First-principles data

* a shorted capacitor of wurtzite Ga0.67Sc0.33N (0001) between W(110) electrodes, 8 cation planes thick, ordered alloy with zigzag chains of the rarer cation, bcc W strained to fit the film, single domain: r2SCAN+rVV10 (remark: not checked against measurements; an interface reacted) P⊥ (E = 0, mid-film structure, vs. layered hexagonal) 117.8 μC/cm2, mid-film electric displacement 119.9 μC/cm2, perpendicular strain ε⊥ at the centre of the film, measured from bulk with the same in-plane lattice 0.3 %
* short-circuited asymmetric capacitor of tetragonal PbTiO3 (001) (P4mm) on SrRuO3(001) with SrO termination, topped by Pt(001), 17 cation planes thick, ending in TiO2, cubic perovskite SrRuO3 and fcc Pt strained to fit the film, abrupt single-domain model, polarized away from the top interface, reached by spontaneous reversal from the opposite polarity: r2SCAN+rVV10 (remark: not checked against measurements; carriers spilled into the film in r2SCAN+rVV10, so barriers and fields reflect a pinned band edge, not the interface) zero-field polarization Pz of the local structure in the middle of the film 73.0 μC/cm2, mid-film electric displacement 71.0 μC/cm2